TiFe (No. 221), (001) plane strained biaxially by +3.6%, remaining dimensions unchanged | GGA-PBEsol | min. optical phonon freq. at Γ (imag. as negative) 212.1 cm⁻¹
GaAl₂B₃Sb₆ (No. 156) | GGA-PBEsol | min. optical phonon freq. at Γ (imag. as negative) 30.48 cm⁻¹
NbS2, sheet, +1.5% biaxial strain in its plane | GGA-PBE | min. optical phonon freq. at Γ (imag. as negative) 194.9 cm⁻¹
Sc₂InAlO₆ (No. 187) | SevenNet-l3i5 (machine-learned potential) | min. optical phonon freq. at Γ (imag. as negative) -62.91 cm⁻¹
wurtzite magnesium telluride (No. 186), under 6 GPa | r²SCAN | min. optical phonon freq. at Γ (imag. as negative) 26.31 cm⁻¹ | average ε∞ 5.067
HfVO₄ (No. 4) | PET-OMat-S (machine-learned potential) | min. optical phonon freq. at Γ (imag. as negative) 27.92 cm⁻¹
BST50 (No. 123), uniaxially strained by +0.75% along [001] | GGA-PBE | min. optical phonon freq. at Γ (imag. as negative) -215.4 cm⁻¹ | average ε∞ 6.552 | long-wavelength refractive index n∞ averaged over polarisation directions 2.560 [expt.: Ba0.5Sr0.5TiO3 (alloy, Pm-3m): electronic permittivity 5.37 (298 K, square of refractive index, film deposited at 0% OMR, refractive index squared), refractive index 1.97 (film, at 800 nm)]
wurtzite aluminum antimonide (No. 186) | r²SCAN | min. optical phonon freq. at Γ (imag. as negative) 50.36 cm⁻¹
ScInAl₂O₆ (No. 146) | SevenNet-0 (machine-learned potential) | min. optical phonon freq. at Γ (imag. as negative) 160.2 cm⁻¹
ZnSnO3 (R32), started as R32 | rigid-ion Morse (force field) | min. optical phonon freq. at Γ (imag. as negative) 113.9 cm⁻¹
Ba2PbBi2 (Cmc21) | PET-OMat-S (machine-learned potential) | min. optical phonon freq. at Γ (imag. as negative) 26.80 cm⁻¹
PdTe2 (P-3m1), +3.6% biaxial strain in the (0001) plane, other dimensions held | CHGNet 0.3.0 (machine-learned potential) | min. optical phonon freq. at Γ (imag. as negative) 63.27 cm⁻¹
SnSi₇ (No. 6), (100) plane strained biaxially by +1.5%, remaining dimensions unchanged | PET-OMat-S (machine-learned potential) | min. optical phonon freq. at Γ (imag. as negative) 64.98 cm⁻¹
orthorhombic perovskite barium titanium oxide | rigid-ion Morse (force field) (remark: doubtful) | min. optical phonon freq. at Γ (imag. as negative) 191.8 cm⁻¹
cubic perovskite CsCdF3 (Pm-3m) | GGA-PBEsol | min. optical phonon freq. at Γ (imag. as negative) 77.32 cm⁻¹ | average ε∞ 2.713 | long-wavelength refractive index n∞ averaged over polarisation directions 1.647 | birefringence (ne − no) 0.000
BaSnN₃ (No. 221) | GGA-PBE | min. optical phonon freq. at Γ (imag. as negative) 115.5 cm⁻¹